Computed values

Within r2SCAN meta-GGA, YZnPb [P63/mmc, No. 194] (-2.25% biaxial strain in the (11-20) plane, other dimensions held) is found to have a nearest-neighbor distance averaged over all atoms of 2.806 Å, a shortest center-to-vertex distance in the Zn coordination polyhedron of 2.701 Å and a maximum distance from Zn to its first-shell neighbors of 2.924 Å. Ni2Se3 [R-3m, No. 166] (on the lattice of Pd2Se3) was studied in r²SCAN+rVV10, where its nearest-neighbor distance averaged over all atoms equals 2.421 Å and its ⟨dNN⟩ (Ni site, 6-fold coordination) equals 2.447 Å. PbMnCdF6 [P312, No. 149] (on the lattice of PbMnZnF6) was studied in DFT (PBEsol), where its nearest-neighbor distance averaged over all atoms equals 2.117 Å and its ⟨dNN⟩ (Cd site, 6-fold coordination) equals 2.196 Å. Within r²SCAN+rVV10, In3GaN3Sb [P3m1, No. 156] (on the lattice of In3AlN3Sb) is found to have a nearest-neighbor distance averaged over all atoms of 2.154 Å and a ⟨dNN⟩ (Ga site, 4-fold coordination) of 1.988 Å. SrGa2As2 [P63/mmc, No. 194] (on the lattice of SrGa2P2) was studied in r2SCAN meta-GGA, where its nearest-neighbor distance averaged over all atoms equals 2.550 Å and its ⟨dNN⟩ (As site, 3-fold coordination) equals 2.465 Å. Within r2SCAN meta-GGA, PdPtNi4B2 [Amm2, No. 38] (+1.6% biaxial strain in the (001) plane, other dimensions held) is found to have a nearest-neighbor distance averaged over all atoms of 2.106 Å, a shortest center-to-vertex distance in the Ni coordination polyhedron of 2.048 Å and a maximum distance from Ni to its first-shell neighbors of 2.062 Å. Ga7P5Sb2 [R3m, No. 160] (+1.5% biaxial strain in the (10-10) plane, other dimensions held) was studied in DFT (PBEsol), where its nearest-neighbor distance averaged over all atoms equals 2.410 Å, its shortest center-to-vertex distance in the P coordination polyhedron equals 2.363 Å and its maximum distance from P to its first-shell neighbors equals 2.438 Å. Ti4CoCu8Al3 [P4/mmm, No. 123] (+1.6% biaxial strain in the (001) plane, other dimensions held) was studied in DFT (PBEsol), where its nearest-neighbor distance averaged over all atoms equals 2.566 Å, its shortest center-to-vertex distance in the Ti coordination polyhedron equals 2.635 Å and its maximum distance from Ti to its first-shell neighbors equals 3.249 Å. Within r2SCAN meta-GGA, OsTlBr6 [R-3m, No. 166] (+1.5% uniaxial strain along [11-20], other dimensions held) is found to have a nearest-neighbor distance averaged over all atoms of 2.591 Å, a shortest center-to-vertex distance in the Br coordination polyhedron of 2.468 Å and a maximum distance from Br to its first-shell neighbors of 2.468 Å. Within r2SCAN meta-GGA, TaPt [Pm-3m, No. 221] (on the lattice of TaCo) is found to have a nearest-neighbor distance averaged over all atoms of 2.661 Å and a ⟨dNN⟩ (Pt site, 8-fold coordination) of 2.661 Å. GeSn3S7Se [R3m] (on the lattice of HfSn3S7Se) was studied in r2SCAN meta-GGA, where its nearest-neighbor distance averaged over all atoms equals 2.525 Å and its ⟨dNN⟩ (Ge site, 6-fold coordination) equals 2.471 Å. Within r2SCAN meta-GGA, Ag2MgC2O6 [R-3, No. 148] (on the lattice of Na2MgC2O6) is found to have a nearest-neighbor distance averaged over all atoms of 1.545 Å and a ⟨dNN⟩ (Ag site, 6-fold coordination) of 2.482 Å.